First-principles data

The reaction C2H2(g) → C2H2* (addition to dangling bonds; one C atom bonds to the bare site) at a bare C atom on diamond(110) surface, elsewhere covered by H (a neighbouring C bears H, 1.07 nm² cell) was studied in HSE06-D3(BJ)//r2SCAN+rVV10 with a CCSD(T) cluster correction (remark: not checked against measurements), where its adsorption energy before reaction (negative if bound) equals -0.24 eV and its reaction energy (from the separated reactants to the product) equals -0.45 eV.

N substituting for O near the a-Al2O3/a-InGa3Zn2O8 interface (0.7 Å into the amorphous Al2O3 from interface 1, at a site bonded to 3 Al, Fermi level at the VBM of amorphous InGa3Zn2O8, against N2 molecules and O2 molecules) was studied in hybrid DFT (HSE06) (remark: one site in one model; includes a wider rearrangement of the stack; not converged with the cell's size; an unsure charge correction; not checked against measurements), where its formation energy (charge +5) equals -2.58 eV and its formation energy (charge +4) equals -1.15 eV.